Ge3O9Sb2, two-dimensional crystal, εyy = +1.5%, other strain components zero, y in-plane and ⊥ shortest lattice vector
functional: PBE0@PBE
IP: 7.76 eV